Simulation summary

BeAl2Te2Se2 (P1) / r2SCANh (remark: doubtful: it includes the strain energy of another functional's geometry) / energy of mixing from BeAl2Te4 and BeAl2Se4 in the I-4 structure: 19.33 meV/atom